DFT results

* InBN2 (P3m1): LDA lowest optical phonon at the zone centre (negative if imaginary) 42.79 cm⁻¹
* WMoCSi (P3m1): PET-MAD-S 1.6 (machine-learned potential) lowest optical phonon at the zone centre (negative if imaginary) 161.3 cm⁻¹